compound  symmetry  system  functional  remark  result
Bi3SeS2  P-3m1  (0001) surface plane  r2SCAN+rVV10  -  work function 5.0 eV
Pd4Se  P-42_1c  -  r²SCAN  -  top edge of the filled d states -0.87 eV
ordered Cs0.5Li0.5Cl  C2/c  -  the RPA on the volume (on r2SCAN's orbitals)  -  volume by the RPA 29.01 Å³ per atom
cubic CaNbO3  -  -  r²SCAN  -  bulk modulus 194 GPa
ThSi  Pnma  -  r²SCAN  -  shear modulus 37 GPa; Young's modulus 98 GPa
K2TiS3  C2/c  (111) surface plane  r²SCAN  perhaps lowered by a distortion  surface energy 0.3 J/m2
Eu2OsH6  Fm-3m  -  r²SCAN  -  bulk modulus 58 GPa
ZnBeSi2N4  I-4  -  AFQMC on cohesion (with the RPA's size correction)  -  cohesive energy by AFQMC 5.37 eV per atom; share of the cohesive energy that comes from correlation 37 %